c-indium oxide, Rh atom occupying an In lattice site, charge +1, spin 1/2, on the In site with 6 O at a mean 2.18 Å, about Ci symmetry, nucleus: In with 6 O at 2.11 to 2.29 Å, 3.34 Å from the atom with the most spin, mean of 2 alike by PBEsol on HSE06 geometries (remark: the isotropic part lacks core polarization) => ¹¹⁵In isotropic hyperfine constant 112 MHz, axial component of the ¹¹⁵In hyperfine tensor, (A∥ − a_iso)/2 7.36 MHz